Q: What does optB88-vdW give for tetragonal Ni5Au2Sn (I4/mmm, no. 139)?
A: The density of states N(E) averaged over approximately E_F ± 0.2 eV is 0.892 states/eV per atom.

Q: What does DFT (PBEsol) give for hexagonal Hf6Sn2As (P-62m, no. 189)?
A: The density of states N(E) averaged over approximately E_F ± 0.2 eV is 0.432 states/eV per atom.

Task: estimate the TPSS result for tetragonal MnPd5Si (P4/mmm, no. 123) (biaxially strained by +3.6% in the (001) plane, cell otherwise fixed).
Answer: density of states N(E) averaged over approximately E_F ± 0.2 eV 0.354 states/eV per atom, spin polarization near the Fermi level 11.58 %, maximum local spin moment 4.053 Bohr magnetons, ΔE vs. the undeformed cell 39.81 meV atom⁻¹ and average in-plane normal stress (+ tensile, − compressive) 10.88 GPa

Q: What does HSE06 hybrid DFT give for cubic HfPd7 (Fm-3m, no. 225) (at 4.5 gigapascals)?
A: The density of states N(E) averaged over approximately E_F ± 0.2 eV is 0.342 states/eV per atom.